- Sc impurity at the Ni site of the NiSi(100)/Si(111) heterointerface, 0.65×10¹⁴/cm²: DFT (r2SCAN) (remark: another sort of site lies lower; an idealized interface; this method failed its lab check) change in the conduction-band Schottky barrier with dopant segregation (doped − undoped) 0.01 eV
- interfacial Sb occupying an Ge-or-Si site in the CoSi2(001)/Si0.5Ge0.5(001) contact, 1.62×10¹⁴/cm²: hybrid DFT (HSE06) (remark: a nearly equal site gives another shift; an idealized interface; the same calculation in r2SCAN failed its lab check) change in the conduction-band Schottky barrier with dopant segregation (doped − undoped) -0.44 eV
- B occupying the Si site at the junction of C49 TiSi2(021) with Si(110), 1.19×10¹⁴/cm²: DFT (r2SCAN) (remark: an idealized interface; this method failed its lab check) change in the conduction-band Schottky barrier with dopant segregation (doped − undoped) 0.28 eV
- substitutional W on the Ti site at the C54-TiSi2(010)/Si(001) interface, 0.67×10¹⁴/cm²: DFT (r2SCAN) (remark: an idealized interface; this method failed its lab check) change in the conduction-band Schottky barrier with dopant segregation (doped − undoped) 0.02 eV
- NiGe(001)/Ge(001) interface with B substituted for Ge, 1.03×10¹⁴/cm²: hybrid DFT (HSE06) (remark: another sort of site lies lower; the Fermi level reaches a band edge; a coarse k-mesh; an idealized interface; the same calculation in r2SCAN failed its lab check) change in the conduction-band Schottky barrier with dopant segregation (doped − undoped) -0.01 eV
- C in place of Si at the interface of ScSi(010) on Si(001), 0.42×10¹⁴ per cm²: DFT (r2SCAN) (remark: another sort of site lies lower; the Fermi level reaches a band edge; an idealized interface; this method failed its lab check) change in the conduction-band Schottky barrier with dopant segregation (doped − undoped) 0.02 eV
- Al substituting for Si at the Mo(110)/4H-SiC(0001) interface, 1.22×10¹⁴/cm²: hybrid DFT (HSE06) (remark: a lone dopant may differ; an idealized interface; the same calculation in r2SCAN failed its lab check on Si and Ge) change in the conduction-band Schottky barrier with dopant segregation (doped − undoped) 0.49 eV
- interfacial Se occupying an Ge-or-Si site in the CoSi2(001)/Si0.5Ge0.5(001) contact, 1.62×10¹⁴/cm²: DFT (r2SCAN) (remark: a lone dopant may differ; an idealized interface; this method failed its lab check) change in the conduction-band Schottky barrier with dopant segregation (doped − undoped) 0.08 eV
- Ti in place of Ni at the interface of NiGe(010) on Ge(001), 1.55×10¹⁴ per cm²: DFT (r2SCAN) (remark: the Fermi level reaches a band edge; an idealized interface; this method failed its lab check) change in the conduction-band Schottky barrier with dopant segregation (doped − undoped) 0.00 eV
- In substituting for Si at the TiSi(010)/Si(110) interface, 0.8×10¹⁴/cm²: DFT (r2SCAN) (remark: an idealized interface; this method failed its lab check) change in the conduction-band Schottky barrier with dopant segregation (doped − undoped) 0.04 eV
- CoSi2(110)/Si(110) interface with S substituted for Si, 1.59×10¹⁴/cm²: hybrid DFT (HSE06) (remark: an idealized interface; the same calculation in r2SCAN failed its lab check) change in the conduction-band Schottky barrier with dopant segregation (doped − undoped) -0.09 eV
- NiSi0.5Ge0.5(10-1)/Si0.5Ge0.5(111) interface with B substituted for Ge or Si, 1.88×10¹⁴/cm²: hybrid DFT (HSE06) (remark: the Fermi level reaches a band edge; an idealized interface; the same calculation in r2SCAN failed its lab check) change in the conduction-band Schottky barrier with dopant segregation (doped − undoped) 0.48 eV
- S substituting for As at the Pd(001)/GaAs(001) interface, 1.56×10¹⁴/cm²: hybrid DFT (HSE06) (remark: a coarse k-mesh; an idealized interface; the same calculation in r2SCAN failed its lab check on Si and Ge) change in the conduction-band Schottky barrier with dopant segregation (doped − undoped) -0.25 eV
- NiSi2(001)/Si(001) interface with As substituted for Si, 1.69×10¹⁴/cm²: DFT (r2SCAN) (remark: the Fermi level reaches a band edge; an idealized interface; this method failed its lab check) change in the conduction-band Schottky barrier with dopant segregation (doped − undoped) -0.26 eV
- P substituting for Si at the IrSi(001)/Si(111) interface, 0.65×10¹⁴/cm²: DFT (r2SCAN) (remark: an idealized interface; this method failed its lab check) change in the conduction-band Schottky barrier with dopant segregation (doped − undoped) -0.25 eV
- NiSi(001)/Si(001) interface with Bi substituted for Si, 1.12×10¹⁴/cm²: DFT (r2SCAN) (remark: a lone dopant may differ; an idealized interface; this method failed its lab check) change in the conduction-band Schottky barrier with dopant segregation (doped − undoped) -0.10 eV